formula; space group; case; functional; remark; result
K6BiAs; #123; -; LDA; -; "VRH shear modulus G 9.69 GPa; E_Hill 24.71 GPa; stiffness matrix element C11 37.86 GPa; stiffness matrix element C12 1.31 GPa; stiffness matrix element C13 15.89 GPa"
ordered Si0.5Ge0.5; #164; at the lattice parameters of SiSn; PBE; -; "VRH shear modulus G 36.53 GPa; E_Hill 66.41 GPa; stiffness matrix element C11 77.09 GPa; stiffness matrix element C12 -2.23 GPa; stiffness matrix element C13 -9.93 GPa; stiffness matrix element C33 60.95 GPa"
VMn2Tl; #225; -; MACE-MPA-0 (machine-learned potential); -; "VRH shear modulus G 50.70 GPa; E_Hill 131.4 GPa; stiffness matrix element C11 143.3 GPa; stiffness matrix element C12 89.54 GPa; stiffness matrix element C44 77.46 GPa; ν (Hill average) 0.296"
GeSi3C3Sn; #156; -; MACE-MPA-0 (machine-learned potential); doubtful: it relaxed to a cell whose proportions differ from the given one's by over 8%; "VRH shear modulus G 44.97 GPa; E_Hill 119.6 GPa; stiffness matrix element C11 181.7 GPa; stiffness matrix element C12 64.56 GPa; stiffness matrix element C13 97.48 GPa; stiffness matrix element C33 178.8 GPa"
InAlPSb; #25; at the lattice parameters of InGaPSb; LDA; -; "VRH shear modulus G 31.74 GPa; E_Hill 81.62 GPa; ν (Hill average) 0.286; v_L (polycrystal) 4.767 km s⁻¹; S-wave velocity of the polycrystalline material 2.610 km s⁻¹"
pyrite-type PtBi2; #205; -; PET-OMAD-S (machine-learned potential); -; "VRH shear modulus G 27.36 GPa; E_Hill 74.36 GPa; stiffness matrix element C11 125.4 GPa; stiffness matrix element C12 69.11 GPa; stiffness matrix element C44 26.84 GPa; ν (Hill average) 0.359"
TlMnF3; #221; -; MACE-MPA-0 (machine-learned potential); not the ground state; "VRH shear modulus G 26.42 GPa; E_Hill 69.06 GPa; stiffness matrix element C11 95.08 GPa; stiffness matrix element C12 41.94 GPa; stiffness matrix element C44 26.31 GPa; ν (Hill average) 0.307"
Li16Sb2N8O; #148; -; SevenNet-l3i5 (machine-learned potential); -; "VRH shear modulus G 59.50 GPa; E_Hill 144.2 GPa; stiffness matrix element C11 168.9 GPa; stiffness matrix element C12 44.49 GPa; stiffness matrix element C13 51.94 GPa; stiffness matrix element C33 121.4 GPa"
CuAl3; #221; -; EAM (force field); -; "VRH shear modulus G 39.93 GPa; E_Hill 106.2 GPa; energy per atom referenced to the P-3m1 structure -36.39 meV/atom; ν (Hill average) 0.330; v_L (polycrystal) 6.383 km s⁻¹; S-wave velocity of the polycrystalline material 3.219 km s⁻¹"
RhCo3Si4; #146; -; MACE-MPA-0 (machine-learned potential); -; "VRH shear modulus G 117.0 GPa; E_Hill 302.0 GPa; stiffness matrix element C11 386.2 GPa; stiffness matrix element C12 152.2 GPa; stiffness matrix element C13 165.4 GPa; stiffness matrix element C33 430.5 GPa"
ordered Sc0.5Al0.5N; #123; -; PBEsol; -; "VRH shear modulus G 177.7 GPa; E_Hill 422.8 GPa; stiffness matrix element C11 487.6 GPa; stiffness matrix element C12 64.93 GPa; stiffness matrix element C13 133.3 GPa"
Hg7SSe6; #44; -; MACE-MPA-0 (machine-learned potential); -; "VRH shear modulus G 13.08 GPa; E_Hill 35.42 GPa; ν (Hill average) 0.353; v_L (polycrystal) 2.788 km s⁻¹; S-wave velocity of the polycrystalline material 1.327 km s⁻¹; Debye temperature derived from elastic moduli 142.3 K"